crystal & symmetry & case & theory & remark & result & experiment \\
\hline
Li$_2$AgAl & No. 216 & neutral Al antisite on the Li site (next to 4 Al and 4 Li), 32 atoms per supercell & LDA & - & density of states within about 0.4 eV of the Fermi level 0.307 states/eV per atom & - \\
BaSrSbVO6 & F-43m & La substituting for Sr, 1 in 4 & GGA-PBE & doubtful & density of states within about 0.4 eV of the Fermi level 0.367 states/eV per atom; spin polarisation near the Fermi level 95.09 % & - \\
CdMnBr$_2$Cl$_2$ & - & two-dimensional (2D) nanosheet & rSCAN & - & calculated band gap 2.83 eV & - \\
Y3In3AlGaN8 & Cm & - & LDA & - & mean distance from Y to its 6 nearest neighbours 2.346 Å & - \\
Ba$_2$CaHf$_3$O$_9$ & No. 38 & - & SevenNet-l3i5 (machine-learned potential) & - & volume 14.5 Å³ per atom & - \\
Pb2SeTe & P-1 & - & PET-OMat-S (machine-learned potential) & - & volume 32.6 Å³ per atom & - \\
Ta2PdS6 & C2/m & sheet, 2 layers & r²SCAN & - & density of states within about 0.2 eV of the Fermi level 0.102 states/eV per atom & - \\
Nb2O5 & P21/m & sheet, 1 layer & PBE+D2 & - & electron affinity 6.32 eV & Nb2O5 (phase not stated): electron affinity = 4.25 eV (from conduction band minimum versus vacuum) \\
β-copper(I) chloride & - & (10-10) facet, thickness t = 9.9 Å & r²SCAN & doubtful: the cells may differ in a second way, such as a distortion that only some of them made, so their differences needn't come from the stated change & electron affinity 3.99 eV & - \\
La$_2$YScO$_6$ & No. 8 & - & LDA & - & energy of formation -3.73 eV per atom & - \\
β-gallium oxide & No. 12 & - & HSE06@PBE & - & calculated band gap 3.65 eV & band gap = 4.8 eV \\
FeCoNi & No. 107 & (110) facet, thickness t = 8.7 Å & GGA-PBE & - & density of states within about 0.2 eV of the Fermi level 1.090 states/eV per atom; spin polarisation near the Fermi level -67.08 %; largest spin moment on one atom 3.013 μB & - \\
Ga$_3$AlAs$_4$ & No. 156 & (11-20) facet, thickness t = 4.1 Å & PBE0@PBE & - & calculated band gap 3.24 eV & Ga0.75Al0.25As (alloy, F-43m): band gap = 1.81 eV (film, 300 K, direct, reflectivity) \\
TiMoC$_2$ & No. 166 & neutral Mo antisite on the Ti site, relative to the pure elements, supercell of 28 atoms & GGA-PBE & - & defect formation energy 2.26 eV & - \\
Mo$_2$SSe$_3$ & No. 187 & neutral Se monovacancy (site 2 of 3), relative to the pure elements, supercell of 36 atoms & BLYP & doubtful: it includes the strain energy of another functional's geometry & defect formation energy 1.78 eV & - \\
HfSn3C4 & P-43m & - & PET-OMat-S (machine-learned potential) & - & energy of formation 0.54 eV per atom & - \\
TiVO4 & P-421m & neutral V-on-Ti antisite, 24-atom cell, from the pure elements & r²SCAN & doubtful: it includes the strain energy of another functional's geometry & defect formation energy 1.88 eV & - \\
Y2ScAlN4 & R-3m & - & r²SCAN0 & - & calculated widest gap near the Fermi level 2.255 eV; calculated gap between filled and empty levels 2.255 eV & - \\
Al3As2Sb & Imm2 & (010) surface, 18.6 Å film & GGA-PBEsol & - & mean distance to the nearest neighbour 2.486 Å; distance between the film's outermost nuclei 17.00 Å; shortest distance between two atoms 2.451 Å & - \\
InGa$_4$AlP$_6$ & No. 156 & neutral Al antisite on the P site (site 2 of 6), 36 atoms per supercell & r²SCAN & doubtful & net spin moment of the cell 0.250 μB; largest spin moment on one atom 0.022 μB & - \\
Ba3SrBiSb & Imm2 & - & LDA & - & density of states within about 0.4 eV of the Fermi level 0.499 states/eV per atom; highest zone-centre vibration of the computed cell 114.6 cm⁻¹; energy of mixing from Ba4BiSb and Sr4BiSb in the I4mm structure -5.276 meV/atom & - \\
rock salt silver chloride & No. 225 & - & GGA-PBE & - & calculated widest gap near the Fermi level 0.902 eV; calculated gap between filled and empty levels 0.902 eV & band gap = 3.2 eV (indirect) \\
carbon (C) & - & two-dimensional (2D) nanosheet & GGA-PBE & - & work function 4.24 eV & - \\
tin carbide (SnC) & No. 156 & Ga substituting for Sn (site 1 of 5), 1/15 substitution & HSEsol & doubtful & net spin moment of the cell 0.000 μB; largest spin moment on one atom 0.000 μB & - \\